We ran r2SCAN+rVV10 on C2/c Y2GeO5(20-1) on P63/mmc MoSe2(0001) and found that its work of separation is 0.368 J/m², its shortest interfacial contact distance is 2.70 Å and its potential step due to the interface dipole is 0.102 eV. We ran r2SCAN+rVV10 on Pd3S(110)/OsSb2(010), coincidence cell 4 (remark: this method failed a lab check: work of separation) and found that its work of separation is 2.35 J/m². We ran r2SCAN+rVV10 on I4/mmm Sr4As2O(110) on P63/mmc Mg3BN3(10-10) and found that its work of separation is 0.845 J/m², its shortest interfacial contact distance is 2.67 Å and its potential step due to the interface dipole is -0.609 eV. When hexagonal CdS(0001)A/InP(111)B is calculated with r2SCAN+rVV10, the work of separation is 1.97 J/m², the shortest interfacial contact distance is 2.54 Å and the potential step due to the interface dipole is -0.271 eV.